Computed values

| crystal | case | functional | remark | energy change on incorporation (negative if favorable) [eV] |
|---|---|---|---|---|
| clean As-terminated Si(001)-(2×1) | reaction S (adatom) + As (top layer) → S (top layer) + As (adatom) (incorporation of an adatom), 2.36 nm² cell | r2SCAN+rVV10 | not checked against measurements; includes a rearrangement of the surface | 0.61 |